Calculated properties

tetragonal (P42/nmc) Hf0.5Zr0.5O2 with La on 3.12% of the cation sites, Y on 3.12% of the cation sites and compensating vacancies on 1.56% of the O sites, stress-free, one quasi-random Hf15Zr15LaYO63 cell by r²SCAN+rVV10 (remark: the tetragonal cell is distorted, and is tetragonal only on average) => effective coordination number around La 7.4, average length of bonds to La 2.442 Å, effective coordination number around Hf 6.4, average length of bonds to Hf 2.128 Å, effective coordination number around Zr 6.6, average length of bonds to Zr 2.149 Å
individual Ir atom on the (0001) surface of Co by r²SCAN+rVV10 (remark: this method missed its lab check on metal adatoms) => energy of adsorption from the free atom (negative for stable adsorption) -5.848 eV
clean AlN(10-10), C atom (in CH3; bonded to 3 H, and to Al of the surface) of reacted AlMe3 (split into C2H6Al (on Al and N) and CH3 (on Al)), coverage 1.08 per nm² by r²SCAN+rVV10 (remark: other products may be lower) => minimum C–H bond length 1.09 Å, length of the longest carbon–hydrogen bond 1.10 Å, distance from adsorbate C to the bonded surface Al atom 1.99 Å, vertical position with respect to the top non-H surface atom prior to adsorption 2.0 Å
hydroxylated bixbyite-type In₂O₃(111) (3.4 bridging OH nm⁻²), band of the symmetric C-H stretch of CH3 bonded to Si (3 modes per cell) at the reacting site after the step O-H* + SiMe3(NMe2) → O-SiMe3* + HNMe2, 1.8 nm² cell by PBEsol (remark: not checked against measurements; the product may have lower forms; rough, from few k-points) => integrated IR absorption intensity per cell, summed over both in-plane polarisations 32 km/mol
β-Si₃N₄ (P6₃/m, no. 176), Al substitutional on Si paired with a N vacancy defect (Al_Si–Vac_N), charge +1, spin 1/2, on the N site with 3 Si at a mean 1.73 Å, about Cs symmetry, nucleus: Al with 3 N at 1.77 Å, part of the defect, 3.46 Å from the atom with the most spin by DD-PBE0 on HSE06 geometries (remark: this charge is never the stable one; the isotropic part lacks core polarization) => isotropic component of the aluminum-27 hyperfine interaction 11.6 MHz, axial part b of the aluminum-27 hyperfine interaction (A∥ = A_iso + 2b) 3.97 MHz
CHOH* → HCO* + H* on Rh(211) by harmonic transition-state theory on r²SCAN+rVV10//rev-vdW-DF2 (remark: the same calculation in rev-vdW-DF2 missed its lab check on barriers; the slab's lower magnetic state isn't used) => log10 of the forward rate coefficient in s⁻¹ at 200 °C 8.8, log10 of the forward rate coefficient in s⁻¹ at 300 °C 9.7, log10 of the forward rate coefficient in s⁻¹ at 400 °C 10.3, 300 °C reverse rate constant per site at unit coverages, log10(k/s⁻¹) 4.2
amorphous InGaZnO₄, Ga atom (bonded to 4 O; 2.96 Å from the defect) at an O vacancy (charge 0; the missing O was bonded to 1 In, 1 Ga and 1 Zn; nearest metals Zn at 1.6 Å, Ga at 1.9 Å, In at 1.9 Å, Ga at 2.6 Å and Ga at 3.0 Å) by HSE06 on r²SCAN geometries (remark: such values missed their lab check; a learned potential made the glass) => C_Q (e²qQ/h) of ⁷¹Ga -11.0 MHz
gaseous Pd(PMe3), name: (trimethylphosphine)palladium by binary-encounter-Bethe (BEB) theory on Hartree-Fock orbitals with an ωB97M-V threshold (remark: not checked against measurements; Hartree-Fock's electronic state may differ from DFT's) => total electron-impact ionization cross section at 50 eV 18.8 Å², total electron-impact ionization cross section at 70 eV 19.7 Å², total electron-impact ionization cross section at 100 eV 19.1 Å², total electron-impact ionization cross section at 200 eV 15.2 Å², total electron-impact ionization cross section at 500 eV 8.99 Å², total electron-impact ionization cross section at 1000 eV 5.46 Å²
gas-phase ligand exchange between SiBr₄ and SiH₂Cl₂ to form SiBr₃Cl and SiH₂BrCl by CCSD(T)//ωB97X-D3(BJ) (remark: not checked against measurements) => molar reaction enthalpy ΔrH at T = 298 K -0.2 kJ mol⁻¹
amorphous phase of In-Ga-Zn-O with 2:1:1 cation stoichiometry, O atom (bonded to 2 In and 1 Ga; 3.47 Å from the defect) at interstitial H (charge -1; as H on metal; nearest metals Zn at 1.6 Å, Zn at 1.7 Å, In at 2.6 Å, Ga at 2.9 Å and Zn at 3.2 Å) by HSE06 on r²SCAN geometries (remark: such values missed their lab check; a learned potential made the glass; usually not the lowest form at this charge; includes a lasting rearrangement of the glass) => ¹⁷O quadrupolar coupling constant C_Q 5.92 MHz
one Au atom on free-standing monolayer h-BN with a single N vacancy, at the transition state for passing through by r²SCAN+rVV10 => height relative to the layer mid-plane (negative below) -1.07 Å, Au Bader charge -0.45 e, site-projected moment of Au (Hirshfeld scheme) 0.00 μ_B, total magnetisation 0 μ_B, nearest-neighbour Au–B distance 2.01 Å, nearest-neighbour Au–N distance 2.21 Å
gaseous Sc(vinyl)Cl2⁺, doublet, rearranged, cation of: dichloro(vinyl)scandium by ωB97X-D3(BJ) => zero point energy (ZPE) 1.131 eV, lowest harmonic vibrational wavenumber 54 cm⁻¹, highest normal-mode frequency (harmonic) 3190 cm⁻¹
polar orthorhombic (Pca21) Hf0.5Zr0.5O2 with Ga on 6.25% of the cation sites and compensating vacancies on 1.56% of the O sites, (001) film at +1% biaxial strain, one quasi-random Hf15Zr15Ga2O63 cell, uniform polarization reversal with the polar and spacer layers swapping roles by r²SCAN+rVV10 (remark: this method missed its lab check; real films switch at far lower fields) => Ec (intrinsic, max. path slope, forward) 23.0 MV/cm, intrinsic coercive field for backward switching, from the steepest slope of the energy path 16.0 MV/cm
4H-SiC (P6₃mc, no. 186), W substitutional on Si (W_Si), 4H polytype, charge 0, spin 1, on the quasi-cubic site of Si, about C3v symmetry by r²SCAN on HSE06 geometries => total net spin on carbon atoms 0.31 electrons, total net spin on silicon atoms 0.33 electrons, total net spin on tungsten atoms 1.36 electrons
F⁻ + Zr(OH)₂⁺ ion-pair channel of gas-phase ZrF(OH)₂ under electron impact by ωB97M-V//ωB97X-D3(BJ) (remark: not checked against measurements) => thermochemical reaction threshold ΔE(0 K) 9.72 eV
isolated neutral Al–Mn diatomic system, lowest electronic state found, relative to the separate atoms by scalar-relativistic PBE0 (remark: not checked against measurements) => interaction energy at a separation of 0.45 Å 908.0 eV, interaction energy at a separation of 0.5 Å 670.0 eV, interaction energy at a separation of 0.6 Å 392.3 eV, interaction energy at a separation of 0.7 Å 247.5 eV, interaction energy at a separation of 0.8 Å 158.8 eV, interaction energy at a separation of 0.9 Å 99.01 eV